Computed values

Compound  Case  Theory  Remark  ETS − E(separated reactants) [eV]  ΔE‡ (from the adsorbed state) [eV]
amorphous SiO2 surface with an OH density of 4.1 nm⁻²  reaction O-H* + Hf(NMe2)4 → O-Hf(NMe2)3* + HNMe2 (Hf(NMe2)4 = tetrakis(dimethylamido)hafnium) at a full inhibitor layer of pivalic acid (bound by tBuCOOH + OH* → C5H9O2* + H2O; 2.8 per nm²), in-plane cell area 1.45 nm²  HSE06-D3(BJ)//r2SCAN+rVV10  not checked against measurements; an unconfirmed saddle; one patch of a glass that a learned potential made; the slab has a lower form  -0.23  0.53
bare Ru(0001)  reaction Ru(dmbd)(CO)3 → Ru(dmbd)(CO)2* + CO* (Ru(dmbd)(CO)3 = tricarbonyl(2,3-dimethylbutadiene)ruthenium) at a full inhibitor layer of acetic acid (bound by AcOH → C2H3O2* + ½ H2; 7.6 per nm²), less one molecule per cell,, 1.57 nm² cell  rev-vdW-DF2//r2SCAN+rVV10  not checked against measurements; a higher saddle may lie on the way; from a constrained structure, not a true saddle; the inhibitors move aside, over an unknown barrier  2.02  2.39